Relaxed structures from a DFT study of an O vacancy near the interface of ZrO2/SiO2 on Si(001)

They can include metastable forms and reference structures, such as a clean host or a free molecule. Learned potentials proposed many of the starting structures, and made any amorphous part.

A periodic cell (H4O129Si122Zr33), relaxed in r2SCAN:
288
Lattice="10.8885 0 0 0 10.8885 0 1.0815 -0.3679 38.1182" pbc="T T T"
O 2.856 2.727 0.156
O 8.321 8.109 0.222
Si 4.036 3.851 0.297
Si 9.461 9.268 0.291
Si 1.593 1.73 0.427
Si 2.006 7.043 0.399
Si 4.105 9.381 0.434
Si 7.204 6.966 0.52
Si 7.515 1.795 0.577
Si 9.187 3.577 0.618
Si 2.829 0.049 1.627
Si 0.246 8.146 1.564
Si 8.485 0.021 1.735
Si 5.679 2.778 1.664
Si 3.035 5.458 1.739
Si 8.315 5.38 1.817
Si 5.636 8.193 1.763
Si 0.106 2.762 1.868
Si 4.276 1.376 2.991
Si 9.79 6.792 3.019
Si 1.535 9.53 3.019
Si 1.565 4.155 3.088
Si 4.347 6.801 3.149
Si 7.036 9.572 3.067
Si 9.788 1.295 3.213
Si 6.931 4.099 3.176
Si 5.633 0.027 4.404
Si 2.934 2.736 4.395
Si 2.917 8.188 4.407
Si 8.408 8.166 4.39
Si 8.354 2.705 4.462
Si 0.221 5.488 4.461
Si 0.262 10.836 4.513
Si 5.651 5.464 4.554
Si 1.612 1.372 5.81
Si 6.986 1.362 5.805
Si 4.256 4.08 5.824
Si 9.739 4.091 5.798
Si 1.573 6.845 5.806
Si 7.063 6.835 5.827
Si 4.29 9.542 5.786
Si 9.74 9.498 5.818
Si 8.367 -0.004 7.138
Si 2.956 0.018 7.184
Si 0.22 2.728 7.156
Si 5.642 2.73 7.163
Si 2.916 5.471 7.159
Si 8.399 5.45 7.188
Si 0.21 8.159 7.188
Si 5.668 8.191 7.162
Si 9.722 1.361 8.502
Si 1.567 4.115 8.519
Si 7.005 4.083 8.524
Si 4.3 6.809 8.519
Si 1.575 9.529 8.526
Si 7.033 9.546 8.531
Si 4.319 1.379 8.551
Si 9.75 6.808 8.565
Si 5.699 0.025 9.898
Si 11.062 -0.02 9.859
Si 8.353 2.708 9.881
Si 2.96 2.784 9.866
Si 5.654 5.446 9.891
Si 11.103 5.443 9.915
Si 2.956 8.18 9.885
Si 8.373 8.177 9.908
Si 1.567 1.381 11.106
Si 9.689 4.084 11.229
Si 1.591 6.821 11.25
Si 4.359 9.536 11.229
Si 7.032 1.36 11.319
Si 4.323 4.105 11.305
Si 6.995 6.815 11.256
Si 9.711 9.538 11.299
Si 2.972 0.087 12.436
Si 11.066 2.657 12.47
Si 2.97 5.514 12.64
Si 8.344 5.46 12.612
Si 11.115 8.174 12.612
Si 8.335 -0.037 12.73
Si 5.683 2.73 12.694
Si 5.685 8.181 12.665
Si 1.535 4.042 13.75
Si 1.674 9.608 13.781
Si 4.284 1.312 13.968
Si 9.789 1.327 13.967
Si 9.738 6.816 13.968
Si 7.017 4.12 14.072
Si 4.26 6.917 14.085
Si 7.006 9.483 14.19
Si 2.63 2.518 15.107
Si 10.944 5.186 15.112
Si 0.563 0.185 15.201
Si 8.734 2.969 15.234
Si 3.283 8.771 15.256
Si 5.098 10.4 15.278
Si 5.855 5.766 15.357
Si 8.246 7.849 15.496
O 1.573 1.391 15.651
O 9.851 4.088 15.721
O 7.066 6.767 15.807
H 0.845 5.817 16.193
O 3.064 3.33 16.448
O 8.187 2.196 16.568
O 11.204 10.247 16.601
H 5.372 -0.056 16.679
O 2.493 8.646 16.722
O 5.116 5.418 16.769
O 8.918 8.112 16.98
Si 1.291 9.362 17.57
O 6.483 3.564 17.939
Si 2.592 3.39 17.995
O 10.03 5.931 18.028
Si 7.87 2.736 18.061
O 1.072 3.995 18.107
Si 5.316 4.658 18.172
Si 9.787 7.523 18.23
O 11.23 8.253 18.266
O 9.233 3.494 18.549
O 2.665 1.908 18.613
O 3.829 4.213 18.68
Si 10.51 4.517 18.682
O 1.979 10.263 18.724
O 7.471 1.53 19.034
O 5.938 5.583 19.349
Si 2.067 0.759 19.562
O 9.001 7.776 19.654
O 11.452 1.257 19.943
O 6.642 10.12 20.036
Si 7.534 0.576 20.321
O 10.749 4.767 20.254
O 9.122 0.259 20.522
O 2.944 0.577 20.905
Si 6.383 5.207 20.864
Si 10.397 1.029 21.123
O 7.835 4.565 21.133
Si 9.197 8.024 21.252
Zr 5.967 8.832 21.363
O 5.303 4.158 21.506
O 6.353 6.675 21.573
O 10.388 8.969 21.612
O 7.069 1.239 21.711
O 3.271 5.758 21.756
O 10.041 2.422 21.944
Zr 9.743 4.489 21.875
O 4.127 8.239 21.994
O 9.323 6.614 22.096
O 7.855 8.613 22.07
O 2.866 3.148 22.221
Si 3.913 4.363 22.272
O 1.537 7.658 22.259
O 11.063 0.288 22.408
Si 3.011 7.171 22.483
O 5.335 10.322 22.647
Zr 3.164 1.023 22.83
O 11.316 4.845 23.224
Zr 0.672 9.212 23.208
Zr 7.594 6.642 23.387
O 2.563 9.955 23.38
Zr 6.586 0.867 23.615
O 4.897 1.971 23.684
O 1.622 1.816 23.837
O 3.876 4.588 23.93
O 6.482 5.026 23.944
Zr 10.44 1.543 24.042
O 8.873 4.873 24.001
O 8.419 1.996 24.087
Zr 1.862 3.837 24.239
O 3.34 7.189 24.151
O 5.895 7.626 24.151
Zr 4.43 9.206 24.233
O 8.75 7.459 24.837
O 11.463 7.813 24.792
O 10.639 10.61 24.834
Zr 10.417 6.004 24.875
O 6.246 10.15 24.969
Zr 7.536 3.62 25.143
Zr 5.039 5.941 25.105
O 3.727 0.317 25.182
O 10.984 3.112 25.333
O 6.593 1.682 25.647
O 1.377 5.461 25.617
Zr 4.54 2.213 25.839
O 2.718 3.038 26.001
O 5.609 4.021 26.06
Zr 2.141 7.309 26.155
O 3.714 8.759 26.152
O 6.721 6.284 26.496
O 8.603 9.818 26.627
O 3.775 6.02 26.657
O 9.708 5.986 26.749
Zr 6.794 -0.205 26.869
Zr 8.268 7.64 26.85
Zr 10.52 10.459 26.914
O 1.475 0.805 26.989
O 8.01 3.741 27.048
O 1.252 9.124 27.017
Zr 3.026 10.467 27.042
O 9.934 1.501 27.143
Zr 0.936 2.765 27.248
O 4.722 0.876 27.475
O 6.489 8.837 27.69
Zr 6.508 4.896 28.021
O 1.929 6.901 28.224
O 9.886 7.903 28.206
O 7.282 1.137 28.333
O 10.396 3.936 28.337
O 2.254 3.774 28.464
Zr 8.909 2.496 28.573
O 4.905 3.641 28.594
Zr 3.375 5.472 28.666
Zr 9.901 5.868 28.889
O 5.268 6.364 29.011
O 2.788 9.682 29.016
O 10.588 10.339 29.026
Zr 11.694 8.508 29.145
Zr 5.605 1.869 29.367
O 0.868 1.878 29.518
Zr 5.804 8.318 29.547
O 7.304 3.473 29.577
O 5.421 10.483 29.831
O 3.714 1.491 30.042
O 11.022 6.97 30.297
Zr 2.331 2.952 30.368
O 9.239 1.862 30.481
O 2.899 5.101 30.553
O 7.419 8.149 30.56
Zr 3.599 10.339 30.686
Zr 10.878 0.483 30.771
O 9.518 4.668 30.92
O 4.436 8.457 31.074
O 0.945 9.378 31.052
O 5.828 2.505 31.429
Zr 7.905 3.242 31.6
O 1.937 0.884 31.792
O 1.028 3.692 31.838
Si 10.556 4.516 32.141
Si 7.701 8.389 32.137
O 3.486 3.366 32.266
O 7.062 4.945 32.274
Zr 11.159 7.894 32.339
O 2.406 7.21 32.449
O 9.16 7.847 32.442
O 9.858 0.057 32.474
O 7.433 9.941 32.484
Si 4.818 2.59 32.706
Zr 2.503 5.175 32.666
O 7.789 1.69 32.831
O 11.21 5.825 32.813
O 3.175 9.837 32.884
O 6.495 7.586 32.963
Si 8.382 0.224 33.115
O 4.255 1.105 33.08
Si 2.734 0.481 33.173
O 4.723 5.931 33.184
Zr 4.066 7.963 33.173
O 9.748 3.601 33.257
Si 6.368 5.936 33.309
O 5.436 3.303 34.04
O 11.194 8.725 34.151
O 1.916 0.779 34.5
O 2.403 5.203 34.632
O 8.234 0.044 34.739
O 7.183 5.83 34.718
Si 9.974 3.434 34.914
O 3.393 7.613 35.029
O 11.499 2.879 35.26
O 8.783 2.494 35.436
O 3.478 2.538 35.522
O 9.631 4.904 35.485
O 9.248 7.463 35.453
Si 1.947 1.952 35.631
Si 5.106 2.79 35.569
Si 10.74 8.141 35.578
Si 7.803 1.231 35.749
O 6.191 1.563 35.722
Si 8.482 6.052 35.68
Si 2.418 6.452 35.658
O 11.804 6.983 35.957
O 5.435 3.8 36.81
O 10.793 9.23 36.813
O 1.859 1.263 37.098
O 2.858 5.878 37.115
O 8.16 0.776 37.249
O 7.864 5.984 37.181
H 5.837 9.583 37.341
H 10.755 3.634 37.408
O 4.106 7.876 38.076

A periodic cell (H4O129Si122Zr33, charge +1, net moment 1 μB), relaxed in HSE06:
288
Lattice="10.8885 0 0 0 10.8885 0 1.0815 -0.3679 38.1182" pbc="T T T"
O 2.848 2.706 0.141
O 8.32 8.088 0.212
Si 4.025 3.829 0.298
Si 9.454 9.248 0.297
Si 1.588 1.713 0.428
Si 2 7.041 0.402
Si 4.097 9.372 0.443
Si 7.199 6.955 0.523
Si 7.503 1.779 0.574
Si 9.169 3.556 0.628
Si 2.82 0.038 1.634
Si 0.239 8.134 1.571
Si 8.471 0.003 1.73
Si 5.667 2.76 1.664
Si 3.025 5.443 1.731
Si 8.305 5.367 1.819
Si 5.628 8.179 1.763
Si 0.098 2.746 1.863
Si 4.266 1.364 2.994
Si 9.781 6.778 3.019
Si 1.526 9.52 3.022
Si 1.556 4.142 3.083
Si 4.339 6.784 3.144
Si 7.028 9.558 3.067
Si 9.778 1.279 3.205
Si 6.919 4.085 3.173
Si 5.626 0.016 4.401
Si 2.926 2.728 4.392
Si 2.912 8.176 4.402
Si 8.402 8.155 4.387
Si 8.347 2.693 4.452
Si 0.214 5.476 4.457
Si 0.252 10.826 4.512
Si 5.643 5.451 4.551
Si 1.604 1.363 5.805
Si 6.98 1.352 5.798
Si 4.248 4.07 5.821
Si 9.731 4.08 5.79
Si 1.567 6.835 5.799
Si 7.056 6.824 5.821
Si 4.284 9.531 5.78
Si 9.732 9.487 5.814
Si 8.361 -0.01 7.131
Si 0.214 2.721 7.148
Si 2.952 0.01 7.175
Si 5.637 2.721 7.155
Si 8.394 5.441 7.179
Si 2.91 5.465 7.152
Si 0.206 8.151 7.18
Si 5.663 8.183 7.154
Si 4.315 1.371 8.543
Si 9.717 1.355 8.492
Si 1.562 4.109 8.509
Si 7 4.076 8.514
Si 4.295 6.804 8.509
Si 1.572 9.522 8.516
Si 7.028 9.54 8.522
Si 9.746 6.801 8.555
Si 11.06 -0.024 9.844
Si 5.697 0.02 9.889
Si 8.351 2.704 9.87
Si 2.957 2.781 9.855
Si 5.651 5.442 9.876
Si 11.103 5.44 9.905
Si 2.955 8.178 9.875
Si 8.371 8.173 9.896
Si 1.564 1.377 11.091
Si 9.688 4.083 11.216
Si 1.591 6.82 11.238
Si 6.991 6.812 11.239
Si 4.358 9.532 11.221
Si 7.032 1.357 11.306
Si 4.321 4.104 11.29
Si 9.711 9.536 11.284
Si 2.973 0.088 12.421
Si 11.066 2.655 12.453
Si 2.975 5.518 12.626
Si 8.344 5.464 12.593
Si 11.116 8.177 12.596
Si 8.338 -0.038 12.715
Si 5.683 2.732 12.676
Si 5.688 8.177 12.654
Si 1.537 4.044 13.727
Si 1.676 9.61 13.768
Si 4.285 1.316 13.948
Si 9.737 6.821 13.949
Si 9.79 1.327 13.952
Si 7.02 4.125 14.049
Si 4.266 6.917 14.079
Si 7.013 9.48 14.171
Si 2.633 2.526 15.086
Si 10.939 5.184 15.081
Si 0.573 0.196 15.182
Si 8.734 2.976 15.211
Si 3.293 8.78 15.236
Si 5.105 10.402 15.247
Si 5.872 5.772 15.346
Si 8.254 7.855 15.487
O 1.577 1.404 15.629
O 9.846 4.093 15.697
O 7.078 6.773 15.796
H 0.83 5.806 16.175
O 3.058 3.34 16.434
O 8.188 2.22 16.56
O 11.224 10.271 16.594
H 5.379 -0.061 16.651
O 2.516 8.676 16.716
O 5.164 5.412 16.774
O 8.923 8.111 16.985
Si 1.311 9.387 17.553
Si 2.605 3.41 17.978
O 6.498 3.555 17.991
Si 7.895 2.745 18.053
O 1.092 4.023 18.127
O 10.06 5.957 18.057
Si 5.336 4.659 18.176
Si 9.811 7.548 18.225
O 11.248 8.284 18.258
O 9.247 3.519 18.543
O 2.666 1.933 18.61
O 3.845 4.222 18.669
Si 10.526 4.533 18.678
O 1.987 10.282 18.729
O 7.538 1.535 19.042
O 5.946 5.575 19.377
Si 2.068 0.784 19.545
O 9.054 7.801 19.677
O 11.453 1.273 19.944
O 6.67 10.143 20.061
Si 7.556 0.602 20.336
O 10.736 4.755 20.266
O 9.133 0.273 20.594
O 2.937 0.63 20.906
Si 6.379 5.21 20.888
Si 10.424 1.049 21.138
O 7.831 4.593 21.212
Si 9.217 8.024 21.273
Zr 5.996 8.837 21.346
O 5.3 4.174 21.551
O 6.338 6.676 21.608
O 7.064 1.272 21.719
O 10.369 8.984 21.709
O 3.284 5.798 21.792
Zr 9.755 4.506 21.878
O 10.065 2.435 21.977
O 9.34 6.616 22.126
O 4.173 8.27 22.06
O 7.853 8.581 22.074
O 2.857 3.203 22.274
Si 3.916 4.404 22.311
O 1.576 7.722 22.273
O 11.123 0.32 22.415
Si 3.038 7.212 22.512
O 5.437 10.284 22.669
Zr 3.119 1.067 22.813
Zr 0.706 9.252 23.226
O 11.302 4.852 23.262
Zr 7.59 6.637 23.381
O 2.608 9.999 23.39
Zr 6.588 0.896 23.605
O 4.868 1.939 23.686
O 1.618 1.863 23.851
Zr 10.452 1.584 24.03
O 3.887 4.626 23.968
O 8.872 4.901 24.04
O 6.492 5.044 24.003
O 8.425 2.025 24.11
O 3.355 7.221 24.181
O 5.917 7.621 24.222
Zr 4.459 9.228 24.234
Zr 1.87 3.866 24.27
O 10.65 -0.227 24.836
O 8.745 7.471 24.85
O 11.466 7.835 24.793
Zr 10.424 6.029 24.874
O 6.231 10.197 25.004
Zr 5.054 5.964 25.147
O 3.709 0.342 25.237
Zr 7.545 3.641 25.16
O 11.005 3.114 25.358
O 6.579 1.728 25.635
O 1.367 5.495 25.622
Zr 4.534 2.186 25.835
O 2.731 3.053 26.015
O 5.619 4.051 26.112
Zr 2.143 7.338 26.148
O 3.692 8.791 26.154
O 6.755 6.305 26.607
O 8.629 9.81 26.621
O 3.773 6.063 26.673
O 9.701 6.033 26.768
Zr 8.302 7.663 26.817
Zr 6.815 -0.199 26.876
Zr 10.539 10.513 26.9
O 1.483 0.813 27.005
O 1.223 9.13 27.034
O 8.008 3.778 27.07
Zr 3.03 10.475 27.063
O 9.942 1.529 27.166
Zr 0.948 2.765 27.257
O 4.741 0.864 27.477
O 6.512 8.87 27.709
Zr 6.429 4.803 28.021
O 1.891 6.902 28.202
O 7.281 1.161 28.326
O 10.411 3.953 28.333
O 9.799 7.867 28.302
O 2.239 3.803 28.468
Zr 8.9 2.52 28.57
O 4.882 3.604 28.584
Zr 3.339 5.497 28.668
Zr 9.997 5.858 28.938
O 5.268 6.349 29.006
O 2.775 9.68 29.032
O 10.585 10.341 29.002
Zr 11.673 8.529 29.137
Zr 5.592 1.821 29.384
O 0.877 1.888 29.52
Zr 5.76 8.323 29.538
O 7.295 3.507 29.564
O 5.409 10.501 29.835
O 3.698 1.487 30.022
O 11.108 6.918 30.264
Zr 2.334 2.964 30.362
O 9.239 1.89 30.451
O 2.911 5.103 30.54
O 7.376 8.092 30.512
Zr 3.59 10.351 30.695
Zr 10.872 0.488 30.753
O 9.531 4.687 30.902
O 0.888 9.364 31.032
O 4.431 8.478 31.059
O 5.821 2.504 31.409
Zr 7.9 3.244 31.598
O 1.924 0.859 31.77
O 1.038 3.709 31.813
Si 10.563 4.52 32.133
Si 7.715 8.368 32.08
O 3.485 3.37 32.238
O 7.068 4.933 32.273
O 9.186 7.838 32.33
O 9.862 0.09 32.441
O 2.416 7.209 32.444
Zr 11.175 7.891 32.358
O 7.472 9.925 32.409
Si 4.807 2.585 32.691
Zr 2.51 5.179 32.662
O 7.783 1.678 32.773
O 11.223 5.827 32.794
O 6.528 7.581 32.936
O 3.167 9.83 32.857
O 4.236 1.095 33.024
Si 8.381 0.219 33.08
Si 2.718 0.471 33.16
O 9.754 3.602 33.233
O 4.739 5.952 33.16
Zr 4.065 7.958 33.176
Si 6.382 5.94 33.301
O 5.417 3.283 34.026
O 11.156 8.722 34.136
O 1.907 0.771 34.483
O 2.429 5.22 34.605
O 8.207 0.034 34.694
O 7.182 5.832 34.708
Si 9.975 3.417 34.904
O 3.405 7.62 35.006
O 11.501 2.868 35.241
O 8.787 2.461 35.379
O 9.25 7.439 35.431
O 3.473 2.513 35.495
O 9.612 4.88 35.468
Si 1.943 1.933 35.63
Si 5.099 2.769 35.564
Si 2.432 6.46 35.649
Si 10.729 8.131 35.578
Si 7.799 1.214 35.73
O 6.19 1.548 35.687
Si 8.476 6.038 35.684
O 11.813 6.982 35.901
O 5.426 3.77 36.803
O 10.79 9.204 36.811
O 1.861 1.245 37.087
O 2.854 5.894 37.102
O 8.163 0.781 37.226
O 7.862 5.976 37.176
H 5.825 9.575 37.348
H 10.716 3.602 37.405
O 4.095 7.874 38.078

A periodic cell (H4O129Si122Zr33), relaxed in HSE06:
288
Lattice="10.8885 0 0 0 10.8885 0 1.0815 -0.3679 38.1182" pbc="T T T"
O 2.858 2.709 0.173
O 8.325 8.1 0.238
Si 4.035 3.833 0.302
Si 9.466 9.254 0.289
Si 1.597 1.712 0.43
Si 2.01 7.041 0.388
Si 7.207 6.96 0.521
Si 4.108 9.378 0.451
Si 7.512 1.784 0.585
Si 9.178 3.561 0.637
Si 2.828 0.041 1.642
Si 0.248 8.133 1.564
Si 8.483 0.005 1.733
Si 5.676 2.765 1.673
Si 3.03 5.447 1.73
Si 8.309 5.371 1.824
Si 5.637 8.18 1.769
Si 0.105 2.745 1.869
Si 4.274 1.367 3
Si 9.789 6.782 3.019
Si 1.531 9.518 3.022
Si 1.563 4.144 3.084
Si 4.343 6.786 3.147
Si 7.037 9.56 3.069
Si 9.785 1.28 3.211
Si 6.926 4.089 3.18
Si 5.632 0.015 4.404
Si 2.931 2.729 4.396
Si 2.916 8.175 4.405
Si 8.408 8.154 4.389
Si 8.352 2.693 4.457
Si 0.218 5.475 4.458
Si 0.258 10.824 4.514
Si 5.646 5.453 4.555
Si 1.609 1.362 5.807
Si 6.984 1.352 5.802
Si 4.252 4.069 5.825
Si 9.736 4.079 5.793
Si 1.571 6.833 5.802
Si 7.061 6.825 5.824
Si 4.288 9.53 5.783
Si 9.737 9.486 5.818
Si 8.364 -0.013 7.135
Si 2.955 0.008 7.178
Si 0.217 2.718 7.151
Si 5.64 2.719 7.159
Si 8.396 5.439 7.182
Si 2.912 5.462 7.156
Si 0.209 8.148 7.184
Si 5.665 8.18 7.157
Si 4.316 1.369 8.546
Si 9.719 1.352 8.497
Si 1.563 4.105 8.513
Si 7.002 4.073 8.518
Si 4.297 6.801 8.513
Si 1.574 9.519 8.519
Si 7.03 9.537 8.526
Si 9.747 6.797 8.559
Si 11.06 -0.029 9.848
Si 5.697 0.016 9.892
Si 8.351 2.699 9.874
Si 2.957 2.776 9.859
Si 5.651 5.437 9.881
Si 11.102 5.434 9.908
Si 2.955 8.174 9.879
Si 8.37 8.168 9.899
Si 1.563 1.372 11.096
Si 9.687 4.077 11.221
Si 1.59 6.814 11.24
Si 6.99 6.806 11.244
Si 4.358 9.528 11.224
Si 7.03 1.352 11.31
Si 4.32 4.099 11.295
Si 9.71 9.53 11.287
Si 2.971 0.082 12.425
Si 11.064 2.648 12.459
Si 2.972 5.512 12.63
Si 8.341 5.455 12.599
Si 11.113 8.168 12.599
Si 8.334 -0.046 12.717
Si 5.68 2.725 12.68
Si 5.685 8.171 12.657
Si 1.535 4.038 13.733
Si 1.673 9.601 13.768
Si 4.281 1.31 13.954
Si 9.785 1.319 13.955
Si 9.734 6.812 13.953
Si 7.015 4.116 14.055
Si 4.261 6.912 14.081
Si 7.01 9.472 14.175
Si 2.627 2.518 15.095
Si 10.935 5.176 15.088
Si 0.564 0.182 15.183
Si 8.725 2.962 15.22
Si 3.287 8.774 15.241
Si 5.102 10.395 15.251
Si 5.862 5.762 15.351
Si 8.251 7.844 15.493
O 1.569 1.39 15.618
O 9.84 4.081 15.687
O 7.07 6.765 15.789
H 0.825 5.797 16.181
O 3.041 3.325 16.443
O 8.181 2.2 16.56
O 11.216 10.256 16.589
H 5.378 -0.067 16.652
O 2.508 8.671 16.714
O 5.142 5.405 16.768
O 8.921 8.1 16.98
Si 1.303 9.378 17.562
Si 2.586 3.395 17.993
O 6.481 3.545 17.953
O 10.048 5.944 18.048
Si 7.876 2.732 18.056
O 1.074 4.012 18.124
Si 5.324 4.648 18.175
Si 9.801 7.534 18.232
O 11.241 8.266 18.248
O 9.231 3.508 18.528
O 2.647 1.919 18.62
O 3.832 4.211 18.664
Si 10.508 4.522 18.692
O 1.978 10.277 18.725
O 7.5 1.526 19.038
O 5.942 5.563 19.36
Si 2.057 0.77 19.57
O 9.037 7.797 19.666
O 11.44 1.251 19.956
O 6.644 10.127 20.053
Si 7.533 0.582 20.335
O 10.717 4.746 20.27
O 9.116 0.265 20.559
O 2.93 0.607 20.916
Si 6.373 5.208 20.882
Si 10.395 1.036 21.144
O 7.819 4.566 21.173
Si 9.2 8.02 21.27
Zr 5.975 8.833 21.368
O 5.282 4.177 21.527
O 6.346 6.679 21.58
O 7.056 1.249 21.718
O 10.37 8.967 21.681
O 3.259 5.785 21.777
Zr 9.727 4.492 21.894
O 10.042 2.427 21.965
O 4.142 8.256 22.002
O 9.312 6.606 22.103
O 7.848 8.593 22.071
O 2.851 3.18 22.252
Si 3.896 4.391 22.295
O 1.552 7.703 22.27
O 11.066 0.299 22.425
Si 3.019 7.204 22.495
O 5.388 10.295 22.668
Zr 3.13 1.052 22.837
O 11.286 4.839 23.249
Zr 0.687 9.238 23.228
Zr 7.583 6.649 23.395
O 2.583 9.982 23.382
Zr 6.576 0.881 23.616
O 4.873 1.952 23.677
O 1.604 1.846 23.832
O 3.862 4.615 23.948
Zr 10.435 1.567 24.049
O 8.858 4.892 24.02
O 6.475 5.046 23.96
O 8.412 2.012 24.1
O 3.346 7.222 24.161
O 5.893 7.632 24.17
Zr 4.438 9.226 24.242
Zr 1.85 3.857 24.262
O 8.739 7.459 24.842
O 11.459 7.836 24.794
O 10.642 10.647 24.846
Zr 10.409 6.031 24.87
O 6.228 10.182 24.994
Zr 7.516 3.635 25.147
Zr 5.039 5.953 25.118
O 3.71 0.336 25.203
O 10.996 3.104 25.354
O 6.573 1.709 25.628
O 1.367 5.495 25.601
Zr 4.529 2.213 25.828
O 2.713 3.047 26
O 5.598 4.036 26.064
O 3.696 8.788 26.149
Zr 2.14 7.331 26.155
O 6.718 6.299 26.507
O 8.608 9.832 26.632
O 3.763 6.047 26.652
O 9.714 6.01 26.742
Zr 6.805 -0.194 26.874
Zr 8.272 7.647 26.851
Zr 10.525 10.482 26.916
O 1.474 0.814 26.997
O 7.995 3.76 27.042
O 1.248 9.14 27.022
Zr 3.02 10.483 27.05
O 9.942 1.511 27.171
Zr 0.937 2.764 27.264
O 4.713 0.907 27.468
O 6.507 8.858 27.692
Zr 6.512 4.917 28.021
O 1.942 6.926 28.217
O 9.883 7.905 28.205
O 7.267 1.172 28.313
O 10.39 3.948 28.329
O 2.255 3.79 28.459
Zr 8.897 2.522 28.56
O 4.915 3.674 28.607
Zr 3.373 5.489 28.656
Zr 9.903 5.882 28.87
O 5.26 6.386 28.996
O 2.774 9.716 29.025
O 10.598 10.345 29.013
Zr 11.684 8.517 29.137
Zr 5.603 1.901 29.353
O 0.89 1.891 29.521
Zr 5.811 8.33 29.538
O 7.304 3.488 29.573
O 5.42 10.49 29.799
O 3.731 1.514 30.042
O 11.023 6.969 30.273
O 9.243 1.87 30.445
Zr 2.344 2.969 30.357
O 2.903 5.109 30.533
O 7.412 8.175 30.552
Zr 10.882 0.491 30.749
Zr 3.626 10.36 30.67
O 9.528 4.653 30.931
O 0.9 9.372 31.04
O 4.452 8.481 31.056
O 5.842 2.511 31.42
Zr 7.914 3.253 31.584
O 1.942 0.872 31.771
O 1.055 3.703 31.826
Si 10.577 4.51 32.14
Si 7.715 8.406 32.124
O 3.505 3.39 32.24
O 7.079 4.94 32.285
Zr 11.16 7.889 32.322
O 9.874 0.091 32.45
O 2.421 7.217 32.429
O 9.173 7.861 32.41
O 7.46 9.957 32.478
Zr 2.515 5.189 32.643
Si 4.824 2.602 32.691
O 7.815 1.709 32.808
O 11.234 5.828 32.785
O 3.2 9.846 32.858
O 6.519 7.597 32.951
Si 8.405 0.246 33.1
O 4.251 1.121 33.054
Zr 4.072 7.967 33.147
Si 2.739 0.483 33.153
O 4.747 5.956 33.163
O 9.793 3.601 33.27
Si 6.389 5.951 33.302
O 5.427 3.299 34.036
O 11.188 8.712 34.132
O 1.928 0.782 34.483
O 2.43 5.227 34.6
O 8.256 0.062 34.722
O 7.198 5.846 34.713
Si 10.001 3.433 34.923
O 3.417 7.631 35.001
O 11.521 2.875 35.282
O 8.811 2.491 35.436
O 3.492 2.517 35.527
O 9.636 4.897 35.493
O 9.268 7.452 35.454
Si 1.963 1.934 35.633
Si 5.115 2.778 35.564
Si 2.448 6.47 35.632
Si 10.756 8.135 35.567
Si 7.824 1.237 35.743
O 6.213 1.565 35.703
Si 8.493 6.05 35.681
O 11.835 6.992 35.934
O 5.437 3.774 36.817
O 10.801 9.211 36.813
O 1.88 1.236 37.094
O 2.883 5.899 37.091
O 8.165 0.786 37.247
O 7.871 5.986 37.179
H 10.735 3.614 37.423
H 5.839 9.584 37.361
O 4.105 7.882 38.093
